With r2SCAN+rVV10 with HSE06 band edges, we obtain for the PbS(110) [Fm-3m]/HfO<sub>2</sub>(100) [P4<sub>2</sub>/nmc] interface a valence band offset E<sub>v</sub>(PbS) − E<sub>v</sub>(HfO<sub>2</sub>) of 2.71 eV.
Calculations on Pnma InSbS3(001) on Ia-3 Pr2O3(110) with r2SCAN+rVV10 with HSE06 band edges (remark: 4f levels left out) yield a valence band offset E<sub>v</sub>(InSbS<sub>3</sub>) − E<sub>v</sub>(Pr<sub>2</sub>O<sub>3</sub>) of 0.57 eV and a conduction band offset E<sub>c</sub>(InSbS<sub>3</sub>) − E<sub>c</sub>(Pr<sub>2</sub>O<sub>3</sub>) of -2.32 eV.
Calculations on the C(110) [Fd-3m]/TiPtGe(110) [F-43m] interface with r2SCAN+rVV10 with HSE06 band edges yield a valence band offset E<sub>v</sub>(C) − E<sub>v</sub>(TiPtGe) of -0.01 eV and a conduction band offset E<sub>c</sub>(C) − E<sub>c</sub>(TiPtGe) of 3.79 eV.
Calculations on the GeF<sub>2</sub>(100) [P2<sub>1</sub>2<sub>1</sub>2<sub>1</sub>]/Ba<sub>2</sub>TiO<sub>4</sub>(10-1) [P2<sub>1</sub>/c] interface with r2SCAN+rVV10 with HSE06 band edges yield a valence band offset E<sub>v</sub>(GeF<sub>2</sub>) − E<sub>v</sub>(Ba<sub>2</sub>TiO<sub>4</sub>) of -0.05 eV and a conduction band offset E<sub>c</sub>(GeF<sub>2</sub>) − E<sub>c</sub>(Ba<sub>2</sub>TiO<sub>4</sub>) of -0.67 eV.
With r2SCAN+rVV10 with HSE06 band edges, we obtain for the Sr<sub>4</sub>As<sub>2</sub>O(001) [I4/mmm]/Ag<sub>2</sub>ZnSnS<sub>4</sub>(001) [I-42m] interface a valence band offset E<sub>v</sub>(Sr<sub>4</sub>As<sub>2</sub>O) − E<sub>v</sub>(Ag<sub>2</sub>ZnSnS<sub>4</sub>) of 1.12 eV and a conduction band offset E<sub>c</sub>(Sr<sub>4</sub>As<sub>2</sub>O) − E<sub>c</sub>(Ag<sub>2</sub>ZnSnS<sub>4</sub>) of 1.54 eV.
Calculations on the GdGaO<sub>3</sub>(100) [Pnma]/YScO<sub>3</sub>(100) [Pnma] interface with r2SCAN+rVV10 with HSE06 band edges (remark: 4f levels left out) yield a valence band offset E<sub>v</sub>(GdGaO<sub>3</sub>) − E<sub>v</sub>(YScO<sub>3</sub>) of -0.27 eV and a conduction band offset E<sub>c</sub>(GdGaO<sub>3</sub>) − E<sub>c</sub>(YScO<sub>3</sub>) of -0.75 eV.
Calculations on the ZnGeP<sub>2</sub>(110) [I-42d]/YScO<sub>3</sub>(100) [Pnma] interface with r2SCAN+rVV10 with HSE06 band edges yield a valence band offset E<sub>v</sub>(ZnGeP<sub>2</sub>) − E<sub>v</sub>(YScO<sub>3</sub>) of 2.82 eV and a conduction band offset E<sub>c</sub>(ZnGeP<sub>2</sub>) − E<sub>c</sub>(YScO<sub>3</sub>) of -1.61 eV.
With r2SCAN+rVV10, we obtain for I-42d AgGaS2(101) on I-42d CuInS2(101) (remark: not checked against measurements) a valence band offset E<sub>v</sub>(AgGaS<sub>2</sub>) − E<sub>v</sub>(CuInS<sub>2</sub>) of -0.75 eV and a conduction band offset E<sub>c</sub>(AgGaS<sub>2</sub>) − E<sub>c</sub>(CuInS<sub>2</sub>) of 0.48 eV.
Calculations on the Cu<sub>2</sub>ZnGeTe<sub>4</sub>(100) [I-4]/Ga<sub>2</sub>Te<sub>5</sub>(121) [I4/m] interface with r2SCAN+rVV10 with HSE06 band edges yield a valence band offset E<sub>v</sub>(Cu<sub>2</sub>ZnGeTe<sub>4</sub>) − E<sub>v</sub>(Ga<sub>2</sub>Te<sub>5</sub>) of 0.37 eV and a conduction band offset E<sub>c</sub>(Cu<sub>2</sub>ZnGeTe<sub>4</sub>) − E<sub>c</sub>(Ga<sub>2</sub>Te<sub>5</sub>) of -0.74 eV.
With r2SCAN+rVV10 with HSE06 band edges, we obtain for the PbSe(100) [Fm-3m]/SrMg<sub>2</sub>N<sub>2</sub>(0001) [P-3m1] interface a valence band offset E<sub>v</sub>(PbSe) − E<sub>v</sub>(SrMg<sub>2</sub>N<sub>2</sub>) of 0.19 eV.
Calculations on the OsAs<sub>2</sub>(101) [Pnnm]/AuI(001) [P4<sub>2</sub>/ncm] interface with r2SCAN+rVV10 with HSE06 band edges yield a valence band offset E<sub>v</sub>(OsAs<sub>2</sub>) − E<sub>v</sub>(AuI) of 0.43 eV and a conduction band offset E<sub>c</sub>(OsAs<sub>2</sub>) − E<sub>c</sub>(AuI) of -0.42 eV.
With r2SCAN+rVV10, we obtain for the CuBr(110) [F-43m]/CdSiAs<sub>2</sub>(110) [I-42d] interface (remark: this method missed its lab check) a valence band offset E<sub>v</sub>(CuBr) − E<sub>v</sub>(CdSiAs<sub>2</sub>) of 0.36 eV and a conduction band offset E<sub>c</sub>(CuBr) − E<sub>c</sub>(CdSiAs<sub>2</sub>) of 0.12 eV.